Calculated properties

r2SCAN on r2SCAN+rVV10 geometries predicts that a C atom (in CH3; bonded to 3 H, and to O of the surface) of reacted GaMe3 (split into C2H6Ga (on O) and CH3O (with O from the slab, with no bond to the surface)) on clean Cu₂O(111) (surface concentration Γ = 0.81 nm⁻²) (remark: another termination may be more stable; the surface is metastable, as it has a lower form; includes a rearrangement of the slab; other products may be lower) has an atoms-in-molecules (AIM) charge on C in the ground state of 0.49 e.

r2SCAN meta-GGA gives C replacing N paired with the H interstitial in h-boron nitride (P6₃/mmc) (at the measured lattice, charge 0, atom: C with 1 H at 1.11 Å and 3 B at 1.52 Å, part of the defect) a QTAIM atomic charge of C in the ground state of -2.02 e.

r2SCAN on r2SCAN+rVV10 geometries predicts that a C atom (bonded to 3 H and Pt; one of 3 alike) of intact adsorbed Pt(MeCp)Me3 on Co(0001) (clean surface) (surface concentration Γ = 1.19 nm⁻²) (remark: at best metastable, as a reacted form is lower) has an atoms-in-molecules (AIM) charge on C in the ground state of -0.11 e and a range (max − min) of C 1s shifts over like atoms in the initial-state approximation of 0.22 eV.

r2SCAN on r2SCAN+rVV10 geometries predicts that a C atom (in C11H19O2; bonded to 4 C; one of 2 alike) of reacted 2,2,6,6-tetramethyl-3,5-heptanedione (enol) (split into C11H19O2 (on Zr) and H (on O)) on hydroxylated m-ZrO₂(-111) slab with 4.5 bridge-bonded OH per nm² of surface (surface concentration Γ = 0.56 nm⁻²) (remark: other products may be lower) has an atoms-in-molecules (AIM) charge on C in the ground state of 0.07 e, a Bader charge on C in the core-hole state, including the charge of the hole of -1.00 e, an adsorbate Bader electron gain in the core-hole state (overstates charge transfer) of 0.11 and a range (max − min) of C 1s shifts over like atoms in the initial-state approximation of 0.09 eV.

r2SCAN on r2SCAN+rVV10 geometries predicts that a C atom (in C5H4N; bonded to H and 2 C; 3.1 Å above the adsorbate-free surface's top heavy atom; one of 2 alike) of reacted pyridine (split into C5H4N (on O and Pt) and H (on Pt)) on Pt(111)-(2×2) with 0.25 ML of O in fcc sites (surface concentration Γ = 0.94 nm⁻²) (remark: other products may be lower) has an atoms-in-molecules (AIM) charge on C in the ground state of 0.09 e, a Bader charge on C in the core-hole state, including the charge of the hole of -1.27 e, an adsorbate Bader electron gain in the core-hole state (overstates charge transfer) of 0.54 and a range (max − min) of C 1s shifts over like atoms in the initial-state approximation of 0.10 eV.

r2SCAN on r2SCAN+rVV10 geometries gives a C atom (bonded to 3 H and C; 3.5 Å above the adsorbate-free surface's top heavy atom; one of 3 alike) of intact adsorbed Si(OEt)4 on bare β-Si3N4(0001) (coverage 0.67 per nm²) (remark: the surface is metastable, as it has a lower form; partly dissociated, with a bond stretched by over 18%) an atoms-in-molecules (AIM) charge on C in the ground state of 0.05 e, a Bader charge on C in the core-hole state, including the charge of the hole of -1.09 e, an adsorbate Bader electron gain in the core-hole state (overstates charge transfer) of 0.10 and a range (max − min) of C 1s shifts over like atoms in the initial-state approximation of 0.17 eV.

r2SCAN on r2SCAN+rVV10 geometries predicts that a C atom (bonded to H and 2 C, and to Al of the surface) of intact adsorbed MgCp2 on amorphous Al₂O₃ with a surface fluorine density of 7.2 nm⁻² (surface concentration Γ = 0.90 nm⁻²) (remark: one small patch, and a learned potential made the glass; the surface is metastable, as it has a lower form; partly dissociated, with a bond stretched by over 18%; a bond of the surface opens) has an atoms-in-molecules (AIM) charge on C in the ground state of -0.59 e, a Bader charge on C in the core-hole state, including the charge of the hole of -1.46 e and an adsorbate Bader electron gain in the core-hole state (overstates charge transfer) of 0.13.

r2SCAN on r2SCAN+rVV10 geometries gives a C atom (bonded to 3 H and N; one of 6 alike) of intact adsorbed HfCp(NMe2)3 on Ta(110) (clean surface) (surface concentration Γ = 0.81 nm⁻²) (remark: partly dissociated, with a bond stretched by over 18%) an atoms-in-molecules (AIM) charge on C in the ground state of 0.29 e, a Bader charge on C in the core-hole state, including the charge of the hole of -0.82 e, an adsorbate Bader electron gain in the core-hole state (overstates charge transfer) of 0.64 and a range (max − min) of C 1s shifts over like atoms in the initial-state approximation of 0.35 eV.

r2SCAN on r2SCAN+rVV10 geometries gives a C atom (in CH3Al; bonded to 3 H and Al) of reacted AlMeCl2 (split into CH3Al (on Mo) and 2 × Cl (on Mo)) on Mo(110) (clean surface) (surface concentration Γ = 0.89 nm⁻²) (remark: other products may be lower) an atoms-in-molecules (AIM) charge on C in the ground state of -0.74 e.

r2SCAN meta-GGA predicts that carbon trapped by the tantalum vacancy in Ta₂N (ditantalum nitride) (P-31m) (C adjacent to 5 Ta, with N of the host shifted off the regular lattice sites) has a partial charge on carbon from Bader analysis of -1.78 e and a V_Bader(C) of 12.6 Å3.

r2SCAN on r2SCAN+rVV10 geometries predicts that a C atom (bonded to 3 H and F) of intact adsorbed CH3F on amorphous HfO2 with 6.7 OH per nm² (coverage 0.84 per nm²) (remark: one small patch, and a learned potential made the glass; less sure, as electrons probably drifted into a level that the hole pulls down) has a Bader charge on C in the core-hole state, including the charge of the hole of -0.51 e and an adsorbate Bader electron gain in the core-hole state (overstates charge transfer) of 0.15.

r2SCAN on r2SCAN+rVV10 geometries gives a C atom (in C6H20AlN3; bonded to 3 H and N; C-N 1.45 Å) of reacted Al(NMe2)3 (turned into C6H20AlN3 (with H2 from the slab, on O)) on α-quartz SiO₂(0001) with a geminal silanol density of 9.7 nm⁻² (surface concentration Γ = 0.70 nm⁻²) (remark: other products may be lower) an atoms-in-molecules (AIM) charge on C in the ground state of 0.39 e, a Bader charge on C in the core-hole state, including the charge of the hole of -0.76 e and an adsorbate Bader electron gain in the core-hole state (overstates charge transfer) of 0.06.

r2SCAN on r2SCAN+rVV10 geometries gives a C atom (in C2H6N; bonded to 3 H and N; one of 2 alike) of reacted HfCp(NMe2)3 (split into C9H17FHfN2 (with F from the slab, with no bond to the surface) and C2H6N (on Si)) on F/Si(100)-(2×1) (1 ML, one F per dimer atom) (surface concentration Γ = 0.85 nm⁻²) (remark: other products may be lower) an atoms-in-molecules (AIM) charge on C in the ground state of 0.41 e, a Bader charge on C in the core-hole state, including the charge of the hole of -0.77 e, an adsorbate Bader electron gain in the core-hole state (overstates charge transfer) of 0.16 and a range (max − min) of C 1s shifts over like atoms in the initial-state approximation of 0.05 eV.

r2SCAN on r2SCAN+rVV10 geometries gives a C atom (bonded to H and 2 C, and to Zn of the surface) of intact adsorbed Pt(MeCp)Me3 on a-InGaZnO₄ (6.9 OH/nm²) (surface concentration Γ = 0.86 nm⁻²) (remark: one small patch, and a learned potential made the glass; the surface is metastable, as it has a lower form; partly dissociated, with a bond stretched by over 18%; a bond of the surface opens) an atoms-in-molecules (AIM) charge on C in the ground state of -0.25 e, a Bader charge on C in the core-hole state, including the charge of the hole of -1.30 e and an adsorbate Bader electron gain in the core-hole state (overstates charge transfer) of 0.22.

r2SCAN meta-GGA gives Cl replacing C paired with Ga replacing Si in 4H-silicon carbide (polytype 4H, defect charge 0, positions: Si (4-fold C coordination, 1.89-1.90 Å) and C (4-fold Si coordination, 1.88-1.90 Å)) a q_Bader(C) averaged over 2 atoms 4.0 Å from the defect center of -2.79 e and a Bader charge of one C atom 4.1 Å from the defect center of -2.84 e.

r2SCAN on r2SCAN+rVV10 geometries predicts that a C atom (bonded to 3 H and O) of intact adsorbed MeOH on clean In₀.₅Ga₀.₅As(110) (surface concentration Γ = 0.69 nm⁻²) (remark: the alloy is an ordered stand-in; less sure, as electrons probably drifted into a level that the hole pulls down) has a Bader charge on C in the core-hole state, including the charge of the hole of -0.62 e and an adsorbate Bader electron gain in the core-hole state (overstates charge transfer) of 0.22.